[revPBE0] 15R-silicon carbide (R3m, #160), +1.6% [11-20] uniaxial strain: computed bandgap energy = 3.4 eV [experiment: unstrained SiC (15R, R3m): band gap = 3.0 eV (indirect)]
[AM05+U] ZnHg5S2Te4 (P3m1, #156): computed bandgap energy = 0.0 eV
[r²SCAN] Ga5AlP4As2 (P3m1, #156), +1% [11-20] uniaxial strain: computed bandgap energy = 0.7 eV
[HSE] BaPbS2 (R-3m, #166): computed bandgap energy = 2.6 eV
[HISS] SrAuF5 (P-1, #2): computed bandgap energy = 5.3 eV
[HISS] MgTiZnPt (F-43m, #216): computed bandgap energy = 0.0 eV
[M06] BaAgP (P-6m2, #187), uniaxial strain ∥ [0001]: -4.5%, transverse dimensions constant: computed bandgap energy = 1.5 eV
[GGA-PBEsol] MgZn5S2Te4 (P3m1): computed bandgap energy = 0.5 eV